LaO3Sb (P2_1/m, #11) by r2SCAN+rVV10 → magnitude of e²qQ/h at the Sb site 475 MHz, maximum antimony nuclear quadrupole resonance (NQR) frequency 142 MHz